| formula | space group | system | method | remark | result |
|---|---|---|---|---|---|
| V4C2PS | P-6m2 | (11-20) surface plane, 4.6 Å thick film | HSE06 | - | electronic density of states near the Fermi level (within about 0.2 eV) 0.361 states/eV per atom |
| BaZnTiSe4 | P4/nbm | - | r²SCAN | - | conduction-band effective mass 1.23 m0 |
| rutile SnO2 | P42/mnm | (101) surface, 10.7 Å film | HSE06 | - | surface energy 1.63 J m-2 |
| HfSn2PtSe8 | - | sheet | BEEF-vdW | - | CBM depth below vacuum 5.10 eV |
| Fe3Ge2 | C2/m | - | PBEsol | - | electronic density of states near the Fermi level (within about 0.4 eV) 0.765 states/eV per atom; spin polarization ratio near the Fermi energy -44.01 %; highest spin magnetic moment among all atomic sites 1.709 Bohr magnetons |
| Nb2In5 | P4/mbm | (100) surface plane, 15.0 Å thick film | rev-vdW-DF2 | - | electron work function 4.37 eV |
| Hf3Se4 | C2/m | (110) surface, 13.7 Å film | r2SCAN+SOC | - | electronic density of states near the Fermi level (within about 0.2 eV) 0.456 states/eV per atom |
| Hf4SnC2Se | P-6m2 | Br_Se center, 1/4 substitution | HSE06 | - | electronic density of states near the Fermi level (within about 0.4 eV) 0.250 states/eV per atom |
| ScSbSe2Te | P1 | neutral V_Sc center (next to 3 Se and 3 Te), 30-atom host supercell, chemical potentials taken from the elemental phases | r²SCAN | doubtful: it includes the strain energy of another functional's geometry | E_form 4.71 eV |
| ZnCdGe2P2As2 | C2 | - | HSE06 | - | mean atomic volume 22.6 Å³/atom |
| Y2RuIr3Ga4 | P-4m2 | neutral Ga vacancy (site 2 of 3), 30-atom cell | r²SCAN | - | electronic density of states near the Fermi level (within about 0.4 eV) 0.527 states/eV per atom |
| Sn2Si4C5Ge | P2 | neutral C_Ge center, 48-atom host supercell, chemical potentials taken from the elemental phases | HSE06 | doubtful: it includes the strain energy of another functional's geometry | E_form -1.80 eV |
| Hf4MoPd | P4/mmm | (110) surface, 11.7 Å film | HSEsol | - | electronic density of states near the Fermi level (within about 0.2 eV) 0.896 states/eV per atom |
| BaSr2Hf3O9 | P4/mmm | neutral V_Hf center (site 2 of 2), 30-atom simulation cell | PBEsol | - | cell spin magnetic moment 4 Bohr magnetons; highest spin magnetic moment among all atomic sites 0.489 Bohr magnetons |
| CuTl2PbN6O12 | Fmmm | neutral Cu_Tl center, 44-atom simulation cell | TM | doubtful: the average over energy may be far from the value at the Fermi level itself, and can even change the other way | spin polarization ratio near the Fermi energy -46.36 % |
| Nb2W4C3N3 | P3m1 | - | r²SCAN | - | electronic density of states near the Fermi level (within about 0.4 eV) 0.251 states/eV per atom |
| TbCu4In | F-43m | - | PBEsol | - | electronic density of states near the Fermi level (within about 0.4 eV) 1.130 states/eV per atom; spin polarization ratio near the Fermi energy -85.03 %; highest spin magnetic moment among all atomic sites 5.876 Bohr magnetons |
| Sr3Mg2Au3Sn | Amm2 | (110) surface plane, 8.2 Å thick film | HSE03 | doubtful: it includes the strain energy of another functional's geometry | surface energy 0.73 J m-2 |
| Ga3AlPSb3 | P3m1 | (11-20) surface plane, 10.5 Å thick film | r²SCAN | - | surface energy 0.47 J m-2 |
| Ca2Zn4InGa3 | C222 | - | optB88-vdW | - | electronic density of states near the Fermi level (within about 0.4 eV) 0.336 states/eV per atom |
| Sc3ZnAl2 | P4/mmm | (110) surface plane, 9.3 Å thick film | PBEsol | - | electronic density of states near the Fermi level (within about 0.2 eV) 0.712 states/eV per atom |
| Zr4InN3 | P6_3/mmc | O_N center (site 2 of 2), 1/18 substitution | LDA | doubtful: it includes the strain energy of another functional's geometry | substitutional energy -0.93 eV |
| Ba2AuInO4 | P4/mmm | neutral V_Ba center, 32-atom host supercell, chemical potentials taken from the elemental phases | HSE06 | doubtful: it includes the strain energy of another functional's geometry | E_form 8.09 eV |
| Ni3In | Pm-3m | Mn_In center, 1/8 substitution | PBEsol | doubtful: the average over energy may be far from the value at the Fermi level itself, and can even change the other way | spin polarization ratio near the Fermi energy -15.86 % |
| LaCuIn | P31m | - | r²SCAN | - | lattice parameter a 7.575 angstrom; unit cell dimension c 4.259 angstrom |
| H2NiC2N4 | Pnnm | Ga_Ni center, 1/4 substitution | r²SCAN | - | lattice parameter a 6.519 angstrom; b-axis lattice constant 8.555 angstrom; unit cell dimension c 3.313 angstrom; average bond length at the dopant site (6 nearest neighbors) 2.055 angstrom; atomic volume change ΔΩ/Ω0 1.964 % |
| Ca2Pt2In | C2/c | - | PBEsol | - | bulk modulus 77 GPa |
| In5N3As2 | R-3m | (11-20) surface plane, 5.2 Å thick film | r2SCAN+D4 | - | ionisation energy 4.07 eV |
| W4Mo3 | C2/m | - | PBEsol | - | bulk modulus 305 GPa |
| Mn2FeSn | F-43m | (110) surface plane, 8.4 Å thick film | HSE06 | - | electron work function 4.13 eV |
| Be2HgZn3Te6 | Cm | - | DD-RSH-CAM | - | calculated widest gap in the density of states around EF 2.230 eV; calculated HOMO-LUMO gap 2.230 eV |
| TiPtAuCu | I-4m2 | neutral Cu_Ti center, 32-atom host supercell, chemical potentials taken from the elemental phases | PBEsol | - | E_form 1.19 eV |